DFT results

| formula | case | method | remark | result |
|---|---|---|---|---|
| reaction in which gaseous MoF6 and Al(N(CH3)2)3 swap ligands to produce gaseous Mo(N(CH3)2)F5 and Al(N(CH3)2)2F | - | ωB97X-D3(BJ) | - | ΔSTS (298 K, 1 bar, singlet, step 2 of 2, vs. separated reactants) -192.5 J/(mol K); ZPE correction to the TS enthalpy relative to the isolated reactants (singlet surface, step 2 of 2) 9.4 kJ mol⁻¹ |
| gas-phase metathesis [Cu(acac)2] + AlH3 → [CuH(acac)] + AlH2(acac) | acac: acetylacetonate | ωB97X-D3(BJ) | - | transition-state entropy at 298 K and 1 bar (relative to the separated reactants, doublet path, step 2 of 2) -152.9 J/(mol K); zero-point contribution to the transition-state enthalpy (relative to the separated reactants, doublet path, step 2 of 2) 11.8 kJ/mol |
| homogeneous gas reaction WO2Cl2 + HCHO → W(HCOO)(OH)Cl2 (addition route) | - | ωB97X-D3(BJ) | - | ΔSTS (298 K, 1 bar, singlet, step 2 of 2, vs. separated reactants) -187.6 J/(mol K); ZPE correction to the TS enthalpy relative to the isolated reactants (singlet surface, step 2 of 2) 3.1 kJ mol⁻¹ |
| gas-phase ligand exchange Rh(CH2CHCHCH2)Cp + Al(CH3)3 → Rh(CH2CHCHCH2)(CH3) + Al(CH3)2Cp | - | ωB97X-D3(BJ) | - | ΔSTS (298 K, 1 bar, singlet, step 1 of 2, vs. separated reactants) -200.0 J/(mol K); ZPE correction to the TS enthalpy relative to the isolated reactants (singlet surface, step 1 of 2) 5.3 kJ mol⁻¹ |
| homogeneous gas reaction in which WF6 and AlH3 swap ligands to yield WHF5 and AlH2F | - | ωB97X-D3(BJ) | - | ΔSTS (298 K, 1 bar, singlet, step 1 of 2, vs. separated reactants) -121.1 J/(mol K); ZPE correction to the TS enthalpy relative to the isolated reactants (singlet surface, step 1 of 2) 7.9 kJ mol⁻¹ |
| the gas-phase silylation Ru(MeCp)2 + SiH4 → Ru(MeCp)(SiH3) + MeCpH | MeCpH: 1-methylcyclopentadiene | ωB97X-D3(BJ) | - | ΔSTS (298 K, 1 bar, singlet, step 2 of 2, vs. separated reactants) -139.9 J/(mol K); ZPE correction to the TS enthalpy relative to the isolated reactants (singlet surface, step 2 of 2) 1.7 kJ mol⁻¹ |
| homogeneous gas reaction in which WOF4 and Al(CH3)3 swap ligands to yield WO(CH3)F3 and Al(CH3)2F | - | ωB97X-D3(BJ) | - | ΔSTS (298 K, 1 bar, singlet, step 2 of 2, vs. separated reactants) -180.7 J/(mol K); ZPE correction to the TS enthalpy relative to the isolated reactants (singlet surface, step 2 of 2) 8.2 kJ mol⁻¹ |
| the gas-phase oxidative addition RhCp + CH4 → RhH(CH3)Cp | - | ωB97X-D3(BJ) | - | transition-state entropy at 298 K and 1 bar (relative to the separated reactants, triplet path, step 2 of 2) -119.7 J/(mol K); zero-point contribution to the transition-state enthalpy (relative to the separated reactants, triplet path, step 2 of 2) -6.3 kJ/mol |
| homogeneous gas-phase silylation step Rh(CH2CHCH2)(CO)2 + SiH4 → Rh(SiH3)(CO)2 + CH3CHCH2 | - | ωB97X-D3(BJ) | - | ΔSTS (298 K, 1 bar, singlet, step 1 of 2, vs. separated reactants) -141.7 J/(mol K); ZPE correction to the TS enthalpy relative to the isolated reactants (singlet surface, step 1 of 2) 5.4 kJ mol⁻¹ |
| homogeneous gas reaction MoO2F2 + HCHO → Mo(HCOO)(OH)F2 (addition route) | - | ωB97X-D3(BJ) | - | transition-state entropy at 298 K and 1 bar (relative to the separated reactants, triplet path, step 1 of 2) -142.9 J/(mol K); zero-point contribution to the transition-state enthalpy (relative to the separated reactants, triplet path, step 1 of 2) 4.2 kJ/mol |
| oxidative addition (OA) reaction between gaseous Ru(dmbd)(CO)2 and HCl that produces gaseous RuH(dmbd)Cl(CO)2 | dmbd: 2,3-dimethylbutadiene | ωB97X-D3(BJ) | - | ΔSTS (298 K, 1 bar, singlet, step 2 of 2, vs. separated reactants) -152.8 J/(mol K); ZPE correction to the TS enthalpy relative to the isolated reactants (singlet surface, step 2 of 2) 1.6 kJ mol⁻¹ |
| the gas-phase ligand exchange MoO2Cl2 + Al(C2H5)3 → MoO2(C2H5)Cl + Al(C2H5)2Cl | - | ωB97X-D3(BJ) | - | transition-state entropy at 298 K and 1 bar (relative to the separated reactants, singlet path) -199.7 J/(mol K); zero-point contribution to the transition-state enthalpy (relative to the separated reactants, singlet path) 6.0 kJ/mol |
| gas-phase ligand exchange Ir(MeCp)(chd) + Al(CH3)3 → Ir(CH3)(chd) + Al(MeCp)(CH3)2 | chd: 1,3-cyclohexadiene | ωB97X-D3(BJ) | - | ΔSTS (298 K, 1 bar, singlet, step 1 of 2, vs. separated reactants) -204.6 J/(mol K); ZPE correction to the TS enthalpy relative to the isolated reactants (singlet surface, step 1 of 2) 5.4 kJ mol⁻¹ |
| gas-phase oxidative addition of SiH2Cl2 to PtCl2(CO) to form Pt(SiH2Cl)Cl3(CO) | - | ωB97X-D3(BJ) | - | transition-state entropy at 298 K and 1 bar (relative to the separated reactants, singlet path) -179.0 J/(mol K); zero-point contribution to the transition-state enthalpy (relative to the separated reactants, singlet path) 3.0 kJ/mol |
| the gas-phase ligand exchange Cu(Me-amd) + BH3 → CuH + BH2N(C(CH3)(NCH3))(CH3) | Me-amd: N,N'-dimethylacetamidinate | ωB97X-D3(BJ) | - | ΔSTS (298 K, 1 bar, singlet, step 2 of 2, vs. separated reactants) -166.0 J/(mol K); ZPE correction to the TS enthalpy relative to the isolated reactants (singlet surface, step 2 of 2) 12.2 kJ mol⁻¹ |
| gas-phase ligand exchange Pt(MeCp)(CH3)3 + AlCl3 → Pt(CH3)3Cl + Al(MeCp)Cl2 | - | ωB97X-D3(BJ) | - | ΔSTS (298 K, 1 bar, singlet, step 1 of 2, vs. separated reactants) -199.7 J/(mol K); ZPE correction to the TS enthalpy relative to the isolated reactants (singlet surface, step 1 of 2) 4.6 kJ mol⁻¹ |
| homogeneous gas reaction MoOF4 + BH3 → MoH(BH2O)F4 (addition route) | - | ωB97X-D3(BJ) | - | ΔSTS (298 K, 1 bar, singlet, step 1 of 2, vs. separated reactants) -132.1 J/(mol K); ZPE correction to the TS enthalpy relative to the isolated reactants (singlet surface, step 1 of 2) 11.0 kJ mol⁻¹ |
| the gas-phase oxidative addition IrCp(CO) + SiH4 → IrH(SiH3)Cp(CO) | - | ωB97X-D3(BJ) | - | transition-state entropy at 298 K and 1 bar (relative to the separated reactants, triplet path) -129.9 J/(mol K); zero-point contribution to the transition-state enthalpy (relative to the separated reactants, triplet path) -4.3 kJ/mol |
| gas-phase oxidative addition of HI to Ni(PF3)3 to form NiHI(PF3)3 | - | ωB97X-D3(BJ) | - | ΔSTS (298 K, 1 bar, singlet, step 2 of 2, vs. separated reactants) -152.3 J/(mol K); ZPE correction to the TS enthalpy relative to the isolated reactants (singlet surface, step 2 of 2) 4.4 kJ mol⁻¹ |
| oxygen-transfer redox reaction MoOF4(g) + CO(g) → MoF4(g) + CO2(g) | - | ωB97X-D3(BJ) | spin-contaminated | transition-state entropy at 298 K and 1 bar (relative to the separated reactants, singlet path) -129.3 J/(mol K); zero-point contribution to the transition-state enthalpy (relative to the separated reactants, singlet path) 0.5 kJ/mol |
| homogeneous gas reaction in which WF6 and TiCl4 swap ligands to yield WClF5 and TiCl3F | - | ωB97X-D3(BJ) | - | ΔSTS (298 K, 1 bar, singlet, step 2 of 2, vs. separated reactants) -170.5 J/(mol K); ZPE correction to the TS enthalpy relative to the isolated reactants (singlet surface, step 2 of 2) 4.8 kJ mol⁻¹ |
| the gas-phase ligand exchange Ru(C2H5)Cp(CO)2 + Al(CH3)3 → Ru(CH3)Cp(CO)2 + Al(C2H5)(CH3)2 | - | ωB97X-D3(BJ) | - | ΔSTS (298 K, 1 bar, singlet, step 2 of 2, vs. separated reactants) -209.1 J/(mol K); ZPE correction to the TS enthalpy relative to the isolated reactants (singlet surface, step 2 of 2) 9.1 kJ mol⁻¹ |
| the gas-phase ligand exchange WH2Cp2 + AlH3 → WH3Cp + AlH2Cp | - | ωB97X-D3(BJ) | - | transition-state entropy at 298 K and 1 bar (relative to the separated reactants, triplet path, step 1 of 2) -134.9 J/(mol K); zero-point contribution to the transition-state enthalpy (relative to the separated reactants, triplet path, step 1 of 2) 4.6 kJ/mol |
| gas-phase protolysis Ru(EtCp)(dmpd) + HCl → Ru(EtCp)Cl + Hdmpd | Hdmpd: 2,4-dimethyl-1,3-pentadiene, dmpd: 2,4-dimethylpentadienyl | ωB97X-D3(BJ) | - | ΔSTS (298 K, 1 bar, singlet, step 2 of 2, vs. separated reactants) -148.2 J/(mol K); ZPE correction to the TS enthalpy relative to the isolated reactants (singlet surface, step 2 of 2) 12.1 kJ mol⁻¹ |